Computed values

## C (Fd-3m), Al on C's site next to a vacancy of C, net spin 1 μB at charge -2 and 0 μB at charge -3
DD-r²SCAN results
remark: an unsure charge correction
ΔQ (-2/-3): 0.24 amu^½ Å
peak atomic displacement for the -2/-3 charge-state pair: 0.02 Å

## wurtzite AlN (P63mc), (Zn_Al + V_Al) complex, spin-polarized, total moment 3 μB at charge state +1 and 2 μB at charge state 0
r²SCAN results
remark: the same atoms are lower as another defect; the spin is unsure; may be a broken-symmetry spin state
ΔQ (+1/0): 1.06 amu^½ Å
peak atomic displacement for the +1/0 charge-state pair: 0.09 Å

## HfZrO4 (Pc), vacancy of O next to a vacancy of Zr, on the O site with 2 Hf + 2 Zr neighbours at a mean 2.19 Å, net spin 0 μB at charge +2 and 1 μB at charge +1, in a metastable form at charge +1
HSE results
ΔQ (+2/+1): 6.51 amu^½ Å
peak atomic displacement for the +2/+1 charge-state pair: 1.07 Å

## diamond cubic Si, (Pt_Si + O_i) complex, spin-polarized, total moment 0 μB at charge state 0 and 1 μB at charge state -1
r²SCAN results
ΔQ (0/-1): 1.46 amu^½ Å
peak atomic displacement for the 0/-1 charge-state pair: 0.09 Å

## rhombohedral LaAlO3 (R-3c), Mn on Al's site, net spin 3 μB at charge +1 and 4 μB at charge 0
r²SCAN results
ΔQ (+1/0): 2.45 amu^½ Å
peak atomic displacement for the +1/0 charge-state pair: 0.18 Å

## beta-Ga2O3 (C2/m), Co_Ga defect, at the Ga site with 6 O neighbors (average distance 2.00 Å), spin moment 1 μB in the +1 charge state and 0 μB in the 0 charge state
HISS results
remark: the spin is unsure
ΔQ (+1/0): 1.13 amu^½ Å
peak atomic displacement for the +1/0 charge-state pair: 0.06 Å

## A-type La2O3, Ge_La defect, μ_tot(q = 0) = 1 μB, μ_tot(q = -1) = 0 μB, q = -1 in a metastable atomic configuration
HSE results
remark: one charge is never the lowest (negative U)
ΔQ (0/-1): 4.85 amu^½ Å
peak atomic displacement for the 0/-1 charge-state pair: 0.61 Å

## cubic AsGa, (Be_Ga + V_Ga) complex, μ_tot(q = -1) = 3 μB, μ_tot(q = -2) = 2 μB, q = -1 in a metastable atomic configuration
HISS results
remark: the spin is unsure; the pair isn't bound at some charges
ΔQ (-1/-2): 3.81 amu^½ Å
peak atomic displacement for the -1/-2 charge-state pair: 0.18 Å